| Compound | System | Functional | Remark | Result |
|---|---|---|---|---|
| pristine β-Si3N4(0001) | N atom (bonded to N, and to N and Si of the surface) of intact adsorbed N2O, coverage 0.67 per nm² | HSE06 ΔSCF on r²SCAN+rVV10 geometries | its lab check passed, but had no case like this; the surface is metastable, as it has a lower form; less sure, as electrons probably drifted into a level that the hole pulls down | N 1s BE (vs. E_vac of the adsorbate-free surface, one-point calibration to experiment) 407.60 eV; N 1s CLS relative to the substrate component 4.95 eV |
| fluorinated monoclinic HfO2(-111), with 18.3 F per nm² | N atom (bonded to 3 H, and to Hf of the surface; donating an H bond to F) of intact adsorbed NH3, coverage 0.76 per nm² | PBEsol ΔSCF on r²SCAN+rVV10 geometries | its lab check passed, but had no case like this; the surface is metastable, as it has a lower form; a bond of the surface opens | N 1s BE (vs. E_vac of the adsorbate-free surface, one-point calibration to experiment) 406.75 eV |